Computed values

Compound; System; Theory; Remark; Result
gas-phase oxygen atom transfer reaction PtCl2(CO)2 + N2O → PtOCl2(CO)2 + N2; -; ωB97X-D3(BJ); a species has a lower, rearranged form; "d(Pt–O) of the new bond in the first product 1.90 Å; Mayer bond order of the first product's new platinum–oxygen bond 0.93; first product's Hirshfeld charge on platinum 0.44 e"
the transition state of the gas-phase silylation Pt(acac)2 + SiH2Cl2 → Pt(SiHCl2)(acac) + Hacac; "singlet path, step 1 of 2; Hacac: acetylacetone (enol), acac: acetylacetonate"; ωB97X-D3(BJ); -; "platinum–oxygen distance for the bond that the reaction cleaves 1.99 Å; Mayer bond order (MBO) of the Pt–O bond cleaved during the reaction 0.85; hydrogen–silicon distance for the bond that the reaction cleaves 1.57 Å; Mayer bond order (MBO) of the H–Si bond cleaved during the reaction 0.75; r_Pt–Si (bond formed during the reaction) 2.52 Å; Mayer bond index of the Pt-Si bond that the reaction creates 0.46"
intermediate of the gas-phase ligand exchange Pt(acac)2 + AlI3 → Pt(acac)I + Al(acac)I2; "singlet, with both the old and the new bonds, off the path; acac: acetylacetonate"; ωB97X-D3(BJ); -; "platinum–oxygen distance for the bond that the reaction cleaves 2.06 Å; Mayer bond order (MBO) of the Pt–O bond cleaved during the reaction 0.35; aluminum–iodine distance for the bond that the reaction cleaves 2.86 Å; Mayer bond order (MBO) of the Al–I bond cleaved during the reaction 0.51; r_Pt–I (bond formed during the reaction) 2.55 Å; Mayer bond index of the Pt-I bond that the reaction creates 0.77"